Computed values

We ran TASK on r²SCAN+rVV10 geometries on a shorted capacitor of tetragonal (P4mm) PbTiO3 (001) between RuO2-ended SrRuO3(001) electrodes (17 cation planes thick, ending in PbO, cubic perovskite SrRuO3 strained to fit the film, abrupt single-domain model, with Ba in place of all the outermost cations at its top interface, polarized away from the top interface) (remark: not checked against measurements; sensitive to spin; a band edge is near the Fermi level in r2SCAN+rVV10, so carriers may spill into the film) and found that its out-of-plane electric field E$_{film}$ (negative if opposed to the polarization P) is -5.1 MV/cm.
When ferroelectric t-BaTiO$_{3}$(001) (P4mm) between (001)-oriented palladium plates with no voltage across them (16 cation planes thick, ending in TiO2 below and BaO above, fcc Pd strained to fit the film, abrupt single-domain model, polarized toward the top interface) is calculated with TASK on r²SCAN+rVV10 geometries (remark: not checked against measurements), the out-of-plane electric field E$_{film}$ (negative if opposed to the polarization P) is 0.3 MV/cm.
When a polar o-phase (Pca21) ZrO$_{2}$ (111) layer between two grounded Ir (111) contacts (6 cation planes thick, fcc Ir strained to fit the film, abrupt single-domain model, polarization counted from cubic fluorite) is calculated with r²SCAN+rVV10 (remark: not checked against measurements), the out-of-plane electric field E$_{film}$ (negative if opposed to the polarization P) is 1.3 MV/cm.
When a w-AlN(0001) capacitor (Al(110) electrodes, shorted, V = 0) (8 cation planes thick, fcc Al strained to fit the film, abrupt single-domain model) is calculated with LDA on r²SCAN+rVV10 geometries (remark: not checked against measurements), the out-of-plane electric field E$_{film}$ (negative if opposed to the polarization P) is 0.2 MV/cm.